[SOGGA11] Rb2MnBr4 in I4/mmm, Cl replacing Br (ClBr) (next to 1 Mn), 1/16 substitution: net spin moment of the cell = 0.000 μB, largest spin moment on one atom = 4.425 μB